Simulation summary

According to rSCAN, a neutral scandium antisite on the rhodium site in cubic perovskite ScRh3B (40 atoms per supercell, pure elements as reference) (remark: doubtful: it includes the strain energy of another functional's geometry) has a formation energy of 0.2 eV.